Simulation summary

Crystal & Space group & System & Theory & Remark & Result \\
\hline
Ba2CoLa2O12Te2 & R-3, No. 148 & neutral F interstitial, 38-atom cell & DFT-HSE06 & - & calculated occupied-unoccupied gap 1.014 eV; net spin magnetic moment per cell 7 Bohr magnetons; max. atomic spin moment ms 3.127 Bohr magnetons \\
SrZn5 & P6/mmm, No. 191 & Ga atom occupying a Zn lattice site (6-fold site), 1 in 30 & DFT-PBEsol & - & substitution energy E_sub -0.1 eV \\
NiPd2Si4 & C2/m, No. 12 & - & SG4 & - & DOS within ~0.4 eV of EF 0.364 states/eV per atom \\
Pt2Si3 & P63/mmc, No. 194 & Re atom occupying a Si lattice site (4-fold site), 1 in 18 & DFT-r2SCAN & - & lattice parameter a 3.889 Å; unit-cell parameter c 12.27 Å; average bond length at the dopant site (4 nearest neighbors) 2.533 Å; lattice volume change on a per-atom basis 1.023 % \\
Ge3Ir4ScSr2 & P-4m2, No. 115 & Al atom occupying a Ge lattice site (4-fold site), 1 in 12 & DFT-PBEsol & - & substitution energy E_sub -0.3 eV \\
As3In4P & Pmn21, No. 31 & (100) surface plane, 4.3 Å film & DFT-HSE06 & - & nearest-neighbor distance averaged over all atoms 2.553 Å; distance between the top and bottom atomic planes of the slab 2.785 Å; minimum nearest-neighbour distance 2.484 Å \\
Al3Hf3NiPt2 & P-62m, No. 189 & (10-10) surface plane, 18.3 Å film & DFT-PBEsol & doubtful & DOS within ~0.2 eV of EF 0.459 states/eV per atom \\
FeTa3W2 & P4/mmm, No. 123 & - & DFT-PBEsol & - & DOS within ~0.4 eV of EF 0.667 states/eV per atom; spin polarisation near the Fermi level 16.46 %; max. atomic spin moment ms 0.904 Bohr magnetons \\
In4GaPAs4 & Cm & - & r²SCAN+rVV10 & - & orientationally averaged effective hole mass (harmonic average) 0.075 m0 \\
MgPb7SSe7 & Cm, No. 8 & - & PET-OMAD-S (machine-learned potential) & - & S-wave velocity of the polycrystalline material 1.715 km/s; Debye temperature from elastic wave velocities 189.8 K \\
Ba2Sr2SeTe3 & Cmmm & - & DFT-PBEsol & - & bulk modulus B 36 GPa \\
Hf3O2Zr3 & P1, No. 1 & - & MS-PBEl & - & DOS within ~0.4 eV of EF 0.495 states/eV per atom \\
ZnAs2 & P21/c & (001) surface, 3.9 Å film & optB88-vdW & doubtful: it includes the strain energy of another functional's geometry & specific surface energy 0.6 J/m² \\
BGeMn6Si & P-6, No. 174 & - & MACE-MPA-0 (machine-learned potential) & - & formation energy -0.3 eV/atom \\
AgPd3 & Cmmm, No. 65 & Zn atom occupying a Pd lattice site (next to 4 Ag and 8 Pd), 1 in 27 & SevenNet-l3i5 (machine-learned potential) & - & substitution energy E_sub -1.1 eV \\
AgAlO2 & Pna21, No. 33 & Se atom occupying an Ag lattice site, 1 in 8 & DFT-PBEsol & - & net spin magnetic moment per cell 1 Bohr magnetons; max. atomic spin moment ms 0.296 Bohr magnetons \\
AlRuZr & Cmcm, No. 63 & - & DFT-HSE06 & doubtful: it includes the strain energy of another functional's geometry & formation energy -0.8 eV/atom \\
Mg3Zn3S5Se & Cm & - & DFT-PBEsol & - & bulk modulus B 65 GPa \\
MgPtSc & P-62m, No. 189 & (10-10) surface plane, 18.4 Å film & DFT-HSE06 & - & calculated Eg 0.0 eV \\
BiInSn & P3m1, No. 156 & - & DFT-r2SCAN & - & atomic volume 31 Å3/atom \\
AsBa8PRh2 & P-1, No. 2 & - & DFT-r2SCAN & - & DOS within ~0.4 eV of EF 0.636 states/eV per atom \\
hexagonal BaO3Ti & - & Na atom occupying a Ba lattice site (site 1 of 2), 1 in 6 & TASK & - & net spin magnetic moment per cell 1 Bohr magnetons; max. atomic spin moment ms 0.205 Bohr magnetons \\
HfNiSi3Ti & Amm2, No. 38 & (010) surface plane, 5.6 Å film & mBEEF & - & WF 4.5 eV \\
Al4Cu5Ni & Cm, No. 8 & (010) surface plane, 4.1 Å film & DFT-PBEsol & - & WF 4.6 eV \\
CrHfN4VZr & Pmm2, No. 25 & - & DFT-HSE06 & - & bulk modulus B 238 GPa \\
D019 Fe3Ga & - & Au atom occupying a Ga lattice site, 1 in 6 & rMS-RPBEl & - & DOS within ~0.4 eV of EF 0.685 states/eV per atom; spin polarisation near the Fermi level -46.76 %; net spin magnetic moment per cell 43.89 Bohr magnetons; max. atomic spin moment ms 2.543 Bohr magnetons \\
hexagonal Nb5Si3 & - & Hf atom occupying a Nb lattice site (8-fold site), 10% Hf & DFT-HSE06 & - & DOS within ~0.4 eV of EF 0.561 states/eV per atom \\
Ag14AuBi & Amm2, No. 38 & neutral Ag monovacancy (site 1 of 7), 32-atom cell & BLYP & - & DOS within ~0.4 eV of EF 0.292 states/eV per atom \\
O4PbSe & P21/c, No. 14 & (001) surface plane, 10.5 Å film & DFT-PBEsol & - & VBM depth below vacuum 7.5 eV \\
Co2Fe4Ni9Pt & Pmmm, No. 47 & Ga atom occupying a Ni lattice site (site 2 of 5), 11.1% Ga & PBEsol+SOC & - & DOS within ~0.4 eV of EF 0.950 states/eV per atom; net spin magnetic moment per cell 19 Bohr magnetons; max. atomic spin moment ms 2.885 Bohr magnetons; maximum absolute m_orb over all atomic sites 0.073 Bohr magnetons \\
Cd4MnS4Se & I-4, No. 82 & (100) surface plane, 18.3 Å film & HISS & - & VBM depth below vacuum 6.5 eV \\
CaCoH6Li & F-43m, No. 216 & (110) surface plane, 9.4 Å film & DFT-r2SCAN & - & specific surface energy 0.6 J/m² \\